Computed values

Calculations on c-boron nitride (uniaxially strained by +3.6% along [001], zero transverse strain) with r²SCAN yield a lowest q = 0 optical phonon frequency ν$_{opt}$ (minus sign if imaginary) of 978.2 cm-1.
Calculations on CrW$_{2}$ (No. 12) with PET-OMat-S (machine-learned potential) yield a lowest q = 0 optical phonon frequency ν$_{opt}$ (minus sign if imaginary) of 123.9 cm-1.
Calculations on O$_{11}$Sc$_{2}$Si$_{3}$Sn (No. 1) (lattice fixed to that of Al$_{2}$SnSi$_{3}$O$_{11}$) with r²SCAN+D3(BJ) yield a lowest q = 0 optical phonon frequency ν$_{opt}$ (minus sign if imaginary) of 71.39 cm-1.
With rVV10, we obtain for HfPtSe$_{6}$Zr (No. 156) (-1% isotropic strain within the (0001) plane) a lowest q = 0 optical phonon frequency ν$_{opt}$ (minus sign if imaginary) of 20.33 cm-1.
Calculations on rutile-type zirconium oxide (6 GPa) with PET-OMat-S (machine-learned potential) yield a lowest q = 0 optical phonon frequency ν$_{opt}$ (minus sign if imaginary) of 36.31 cm-1, a mean κ$_{lat}$ (T = 300 K) of 16.20 W/mK, a basal-plane (⊥ c) lattice thermal conductivity at room temperature of 14.30 W/mK, a lattice thermal conductivity parallel to c (300 K) of 20.02 W/mK and a mean κ$_{lat}$ of the monoisotopic crystal at room temperature of 16.41 W/mK. As measured, ZrO2 (cubic, Fm-3m) at ambient pressure has a thermal conductivity of 2 W/(m K) (ceramic).
Calculations on CaGaSiSr (No. 38) with PET-MAD-S 1.6 (machine-learned potential) yield a lowest q = 0 optical phonon frequency ν$_{opt}$ (minus sign if imaginary) of 114.9 cm-1.
Calculations on HfNZr (No. 31) with MACE-MPA-0 (machine-learned potential) yield a lowest q = 0 optical phonon frequency ν$_{opt}$ (minus sign if imaginary) of 55.99 cm-1.
Calculations on Ba$_{3}$Cu$_{2}$O$_{5}$Sc$_{2}$Se$_{2}$ (No. 139) (lattice fixed to that of Ba$_{3}$Sc$_{2}$Cu$_{2}$O$_{5}$S$_{2}$) with r²SCAN yield a lowest q = 0 optical phonon frequency ν$_{opt}$ (minus sign if imaginary) of 27.13 cm-1.
Calculations on In2GaAsSb2 (P3m1) (+0.75% biaxial strain in the (0001) plane) with r²SCAN yield a lowest q = 0 optical phonon frequency ν$_{opt}$ (minus sign if imaginary) of 25.76 cm-1.
With r²SCAN, we obtain for AsIn$_{2}$Sb (No. 25) a lowest q = 0 optical phonon frequency ν$_{opt}$ (minus sign if imaginary) of 35.27 cm-1, a mean κ$_{lat}$ (T = 300 K) of 10.15 W/mK and a mean κ$_{lat}$ of the monoisotopic crystal at room temperature of 10.18 W/mK.
Calculations on CsH$_{4}$PdRb (No. 47) with GGA-PBEsol yield a lowest q = 0 optical phonon frequency ν$_{opt}$ (minus sign if imaginary) of 49.07 cm-1, an orientationally averaged electronic relative permittivity ε$_{r}$,∞ of 3.286 and a static refractive index n(0) averaged over directions of 1.813.
With r²SCAN, we obtain for Ba$_{2}$Cd$_{2}$O$_{2}$SeTe (No. 156) a lowest q = 0 optical phonon frequency ν$_{opt}$ (minus sign if imaginary) of 38.64 cm-1, an orientationally averaged electronic relative permittivity ε$_{r}$,∞ of 5.204 and a static refractive index n(0) averaged over directions of 2.281.
With HSE, we obtain for NiCu2Sn2 (P-6m2) a lowest q = 0 optical phonon frequency ν$_{opt}$ (minus sign if imaginary) of 87.28 cm-1.
With PET-MAD-S 1.6 (machine-learned potential), we obtain for Cd4MgTe5 (Imm2) a lowest q = 0 optical phonon frequency ν$_{opt}$ (minus sign if imaginary) of 23.47 cm-1, a mean κ$_{lat}$ (T = 300 K) of 3.939 W/mK and a mean κ$_{lat}$ of the monoisotopic crystal at room temperature of 3.993 W/mK.
Calculations on AlIr$_{2}$SiSr$_{2}$ (No. 99) (-3% isotropic strain within the (001) plane) with MACE-MPA-0 (machine-learned potential) yield a lowest q = 0 optical phonon frequency ν$_{opt}$ (minus sign if imaginary) of 90.49 cm-1.
Calculations on ScI3 (R-3) (+3% biaxial strain in the (0001) plane, other dimensions held) with rVV10 yield a lowest q = 0 optical phonon frequency ν$_{opt}$ (minus sign if imaginary) of 40.81 cm-1.
Calculations on Fe$_{6}$SbSi (No. 123) with r²SCAN (remark: doubtful: it relaxed to a cell whose proportions differ from the given one's by over 8%) yield a lowest q = 0 optical phonon frequency ν$_{opt}$ (minus sign if imaginary) of 120.5 cm-1.
With PET-MAD-S 1.6 (machine-learned potential), we obtain for PbSe$_{3}$SnTl$_{2}$ (No. 8) a lowest q = 0 optical phonon frequency ν$_{opt}$ (minus sign if imaginary) of 12.08 cm-1.
Calculations on C$_{2}$Ge$_{3}$Sn (No. 156) with r²SCAN yield a lowest q = 0 optical phonon frequency ν$_{opt}$ (minus sign if imaginary) of 70.85 cm-1.
With PET-OMAD-S (machine-learned potential), we obtain for SrBiAsO6 (P312) (+1.2% biaxial strain in the (0001) plane) a lowest q = 0 optical phonon frequency ν$_{opt}$ (minus sign if imaginary) of 112.0 cm-1.
With GGA-PBEsol, we obtain for BaTiF$_{6}$ (barium hexafluorotitanate) (No. 166) (uniaxially strained by +2.4% along [11$\bar{2}$0], zero transverse strain) a lowest q = 0 optical phonon frequency ν$_{opt}$ (minus sign if imaginary) of 29.22 cm-1, an orientationally averaged electronic relative permittivity ε$_{r}$,∞ of 2.655 and a static refractive index n(0) averaged over directions of 1.629.
With GGA-PBEsol, we obtain for InScSe$_{2}$ (No. 194) (lattice fixed to that of ScInS$_{2}$) a lowest q = 0 optical phonon frequency ν$_{opt}$ (minus sign if imaginary) of 55.20 cm-1.
Calculations on Li2CdSiSe2Te2 (Fmm2) with GGA-PBEsol yield a lowest q = 0 optical phonon frequency ν$_{opt}$ (minus sign if imaginary) of 39.17 cm-1.
Calculations on Sn2TiTe6 (C2/m) with r²SCAN+rVV10 yield a lowest q = 0 optical phonon frequency ν$_{opt}$ (minus sign if imaginary) of 27.02 cm-1.
Calculations on AgCuGa$_{2}$S$_{2}$Se$_{2}$ (No. 1) (lattice fixed to that of CuAgIn$_{2}$S$_{2}$Se$_{2}$) with MACE-MPA-0 (machine-learned potential) yield a lowest q = 0 optical phonon frequency ν$_{opt}$ (minus sign if imaginary) of 46.49 cm-1.
Calculations on Sr2Pb4Te5S (C2/m) with GGA-PBEsol yield a lowest q = 0 optical phonon frequency ν$_{opt}$ (minus sign if imaginary) of 29.41 cm-1.
With HSE, we obtain for NbPt$_{2}$ (No. 71) (uniaxially strained by +3% along [010], zero transverse strain) a lowest q = 0 optical phonon frequency ν$_{opt}$ (minus sign if imaginary) of 96.96 cm-1.
Calculations on Cu$_{4}$InLa (No. 216) with WC yield a lowest q = 0 optical phonon frequency ν$_{opt}$ (minus sign if imaginary) of 102.5 cm-1.
With r²SCAN+D3(BJ), we obtain for S$_{3}$SiTl (No. 162) a lowest q = 0 optical phonon frequency ν$_{opt}$ (minus sign if imaginary) of 28.88 cm-1.
Calculations on Si$_{7}$Sn (No. 38) (ε_[001] = +0.75%, uniaxial) with r²SCAN yield a lowest q = 0 optical phonon frequency ν$_{opt}$ (minus sign if imaginary) of 67.75 cm-1, a mean κ$_{lat}$ (T = 300 K) of 50.11 W/mK and a mean κ$_{lat}$ of the monoisotopic crystal at room temperature of 55.63 W/mK.
With r²SCAN, we obtain for BaLi$_{3}$ (No. 47) a lowest q = 0 optical phonon frequency ν$_{opt}$ (minus sign if imaginary) of 99.98 cm-1.
With r²SCAN, we obtain for Mg$_{4}$Se$_{3}$Te (No. 8) a lowest q = 0 optical phonon frequency ν$_{opt}$ (minus sign if imaginary) of 50.78 cm-1.